Calculated properties

3C-SiC (F-43m, No. 216), Mo incorporated on the Si sublattice, uncharged, 2 unpaired e⁻ / PBEsol (remark: from a small supercell, whose images affect the defect strongly) / on-site IFC of Mo (isotropic): 19.8 eV/Å²